LDA run on wurtzite AlN in P63mc finished: Voigt–Reuss–Hill shear modulus = 128.0 GPa, E_VRH = 317.4 GPa, elastic stiffness coefficient c11 = 393.9 GPa, elastic stiffness coefficient c12 = 133.2 GPa, elastic stiffness coefficient c13 = 102.9 GPa; vs observed: shear modulus = 131 GPa, Young's modulus = 340 GPa (ceramic, 98% AlN), C11 = 410.5 GPa (single crystal, ultrasonic pulse-echo), C12 = 149 GPa, C13 = 100 GPa
MACE-MPA-0 (machine-learned potential) run on Sn3N4 in I-43d finished: Voigt–Reuss–Hill shear modulus = 39.65 GPa, E_VRH = 106.3 GPa, elastic stiffness coefficient c11 = 136.0 GPa, elastic stiffness coefficient c12 = 98.89 GPa, elastic stiffness coefficient c44 = 65.50 GPa, VRH Poisson's ratio = 0.341; vs observed: Sn3N4 (γ, spinel, Fd-3m): shear modulus = 64 GPa (nanoindentation)
PET-OMat-S (machine-learned potential) run on Cu5NiSn2 in Pmm2 finished: Voigt–Reuss–Hill shear modulus = 39.95 GPa, E_VRH = 107.4 GPa, VRH Poisson's ratio = 0.344, longitudinal sound velocity vl (polycrystalline) = 4.312 km s⁻¹, vt (polycrystal) = 2.104 km s⁻¹, θD from elastic constants = 291.1 K
GFN1-xTB (tight binding) run on GeSi₂Sn₃ in P3m1, no. 156 finished: Voigt–Reuss–Hill shear modulus = 21.69 GPa, E_VRH = 58.78 GPa, elastic stiffness coefficient c11 = 102.0 GPa, elastic stiffness coefficient c12 = 52.20 GPa, elastic stiffness coefficient c13 = 49.15 GPa, elastic stiffness coefficient c33 = 102.5 GPa
r²SCAN+rVV10 run on luzonite-type As₄GaIn₃ in P-43m, no. 215 finished: Voigt–Reuss–Hill shear modulus = 32.47 GPa, E_VRH = 83.13 GPa, elastic stiffness coefficient c11 = 92.42 GPa, elastic stiffness coefficient c12 = 48.23 GPa, elastic stiffness coefficient c44 = 42.04 GPa
MACE-MPA-0 (machine-learned potential) run on HfNbO₈Si₂ in I-4m2, no. 119 finished: Voigt–Reuss–Hill shear modulus = 88.90 GPa, E_VRH = 232.8 GPa, elastic stiffness coefficient c11 = 346.1 GPa, elastic stiffness coefficient c12 = 77.47 GPa, elastic stiffness coefficient c13 = 143.3 GPa, elastic stiffness coefficient c33 = 449.4 GPa
bond-order (force field) run on Cd₂SeTe in P3m1, no. 156 finished: Voigt–Reuss–Hill shear modulus = 17.90 GPa, E_VRH = 47.21 GPa, structural energy difference relative to the R3m form = 0.24 meV per atom
MACE-MPA-0 (machine-learned potential) run on AgAlCo in I4mm, no. 107 finished: Voigt–Reuss–Hill shear modulus = 51.15 GPa, E_VRH = 134.2 GPa, elastic stiffness coefficient c11 = 180.7 GPa, elastic stiffness coefficient c12 = 72.73 GPa, elastic stiffness coefficient c13 = 103.7 GPa, elastic stiffness coefficient c33 = 147.3 GPa